DFT results

| Crystal | Symmetry | Functional | Remark | Enthalpy of formation [eV/atom] |
|---|---|---|---|---|
| Na3AsSe3 | R3c | DFT-PBEsol | - | -0.77 |
| TiSnS4 | P-3m1 | DFT-PBE | doubtful: it includes the strain energy of another functional's geometry | -0.79 |
| MoSeTe | P63mc | rev-vdW-DF2 | - | -0.40 |
| Ca3TiCBi2 | P-6m2 | DFT-r2SCAN | - | -0.33 |
| Na6LiAuS4 | C2/m | DFT-PBEsol | - | -0.98 |
| L21 MnFe2Si | - | LAK | doubtful: it includes the strain energy of another functional's geometry | 0.22 |
| Ga4SeS3 | P3m1 | DFT (LDA) | - | -0.67 |
| Li8VO6 | R-3 | TPSS | doubtful: it includes the strain energy of another functional's geometry | -2.04 |